Simulation summary

Na2NiPdF6 (R3) by r2SCAN+U → average volume per atom 12.7 A^3/atom
NaScSi2O6 (C2/c) by r2SCAN → r2SCAN electronic dielectric constant 2.95